Simulation summary

LiCl(100)/ZnP₂(001) heterointerface, coincidence cell 2 | r2SCAN+rVV10 with HSE06 band edges | valence band offset of LiCl with respect to ZnP₂ -3.16 eV | conduction band offset of LiCl with respect to ZnP₂ 2.61 eV
GaP(100)/t-ZrO₂(100) heterointerface | r2SCAN+rVV10 with HSE06 band edges | valence band offset of GaP with respect to ZrO₂ 3.46 eV | conduction band offset of GaP with respect to ZrO₂ -0.0241 eV
IrO₂(100)/MgGeN₂(010) stack | r2SCAN+rVV10 (remark: this method failed a lab check: work of separation) | work of separation 2.48 J m⁻²
I41/a AgTcO4(112) on C2/c YNbO4(22-1) | r2SCAN+rVV10 with HSE06 band edges | valence band offset of AgTcO₄ with respect to YNbO₄ 0.142 eV | conduction band offset of AgTcO₄ with respect to YNbO₄ -2.52 eV
SnS₂(0001)/t-HfO₂(101) stack | r2SCAN+rVV10 | work of separation 0.469 J m⁻² | minimum distance across the interface d_min 3.06 Å | interface dipole potential step ΔV -0.707 eV
Ti(0001)/Ba₅Nb₄O₁₅(0001) stack | r2SCAN+rVV10 with HSE06 band edges (remark: this method failed a lab check: a barrier's change between two metals on one substrate) | Schottky barrier Φn 0.487 eV | Schottky barrier Φp 3.61 eV
1L-PtTe₂/1L-PtSSe | r2SCAN+rVV10 with HSE06 band edges (remark: this method failed a lab check: barrier for holes) | valence band offset of PtSSe with respect to PtTe₂ -1.40 eV
SrCl₂(110)/Ag₂BaSnS₄(001) heterointerface | r2SCAN+rVV10 with HSE06 band edges | valence band offset of SrCl₂ with respect to Ag₂BaSnS₄ -2.89 eV | conduction band offset of SrCl₂ with respect to Ag₂BaSnS₄ 2.43 eV
MoB(001)/SnF₄(001) stack | r2SCAN+rVV10 with HSE06 band edges (remark: this method failed a lab check: a barrier's change between two metals on one substrate) | Schottky barrier Φn 0.0599 eV | Schottky barrier Φp 5.48 eV
YSb(100)/MgO(100) stack | r2SCAN+rVV10 (remark: this method failed a lab check: work of separation) | work of separation 0.515 J m⁻²
Pt on BeTe(001) | r2SCAN with HSE06 band edges (remark: this method failed a lab check: a barrier's change between two contacts on one III–V crystal; this method failed a lab check: a barrier's change between two nitrides or other such compounds on Si or Ge) | Schottky barrier Φn 2.10 eV | Schottky barrier Φp 0.305 eV
TiAl₃(001)/CrB₄(101) stack | r2SCAN+rVV10 | work of separation 4.13 J m⁻² | minimum distance across the interface d_min 2.24 Å | ΔΦ (TiAl₃ relative to CrB₄) -1.05 eV